Simulation summary

Y<sub>2</sub>Sc<sub>4</sub>In<sub>2</sub>CN<sub>7</sub> (No. 121), middle pair; DFT (PBE) (remark: doubtful: the moment doesn't fit the electron count, so bands are partly filled on this k-mesh); total spin magnetic moment of the cell: 1.034 μB; largest single-site spin moment (m<sub>max</sub>): 0.166 μB
barium mercury zinc oxide Ba<sub>2</sub>HgZnO<sub>4</sub> (No. 123), neutral V<sub>O</sub> (6-fold site), under +2% of biaxial strain in the (001) plane (on the ordered crystal's own axes), 32-atom cell; DFT (PBEsol); total spin magnetic moment of the cell: 0.000 μB; largest single-site spin moment (m<sub>max</sub>): 0.000 μB
ZnSnN2 (R3m), neutral Zn vacancy, 28-atom cell; LAK; total spin magnetic moment of the cell: 2.074 μB; largest single-site spin moment (m<sub>max</sub>): 0.405 μB
antiperovskite Sr3PbO (Pm-3m), neutral Pb vacancy, 40-atom cell; optB86b-vdW (remark: doubtful: the moment doesn't fit the electron count, so bands are partly filled on this k-mesh); total spin magnetic moment of the cell: 1.5 μB; largest single-site spin moment (m<sub>max</sub>): 0.026 μB
ordered Cd<sub>0.25</sub>Zn<sub>0.75</sub>O (No. 38), neutral V<sub>Zn</sub> (site 2 of 2), 32-atom cell; PW91; total spin magnetic moment of the cell: 1.925 μB; largest single-site spin moment (m<sub>max</sub>): 0.341 μB
α-RbC<sub>2</sub>N<sub>3</sub>, neutral V<sub>Rb</sub>, 24-atom cell; DFT (PBE); total spin magnetic moment of the cell: 1 μB; largest single-site spin moment (m<sub>max</sub>): 0.099 μB
ordered ZnS<sub>0.8</sub>Se<sub>0.2</sub> (No. 160), Cl<sub>S</sub> (site 2 of 4), 25% Cl; r2SCAN meta-GGA (remark: doubtful); total spin magnetic moment of the cell: 0.158 μB; largest single-site spin moment (m<sub>max</sub>): 0.047 μB
calcium indium arsenide CaIn<sub>2</sub>As<sub>2</sub> (No. 194), neutral Li<sub>i</sub>, 30-atom cell; DFT (PBE) (remark: doubtful); total spin magnetic moment of the cell: 0.226 μB; largest single-site spin moment (m<sub>max</sub>): 0.006 μB
FeCoC<sub>2</sub>O<sub>6</sub> (No. 148), In<sub>Co</sub>, 1 in 4; DFT-LDA; total spin magnetic moment of the cell: 24 μB; largest single-site spin moment (m<sub>max</sub>): 3.536 μB
ordered HgS<sub>0.5</sub>Se<sub>0.5</sub> (No. 156), P<sub>Se</sub> (site 2 of 3), 1 in 9; DFT (PBE) (remark: doubtful); total spin magnetic moment of the cell: 0.433 μB; largest single-site spin moment (m<sub>max</sub>): 0.032 μB
KI (Fm-3m), Te substituting for I, 1 in 16; RPBE; total spin magnetic moment of the cell: 1 μB; largest single-site spin moment (m<sub>max</sub>): 0.336 μB
La<sub>3</sub>CuGeSe<sub>7</sub> (No. 173), neutral Ge<sub>Se</sub> (site 2 of 3), 24-atom cell; vdW-DF-C09 (remark: doubtful: the moment doesn't fit the electron count, so bands are partly filled on this k-mesh); total spin magnetic moment of the cell: 1.333 μB; largest single-site spin moment (m<sub>max</sub>): 0.499 μB